With HSE, we obtain for AsBeGe2MgP3 (P1) (remark: doubtful: it includes the strain energy of another functional's geometry) an energy of mixing from MgBeGe2P4 and MgBeGe2As4 in the I-4 structure of 3.033 meV/atom.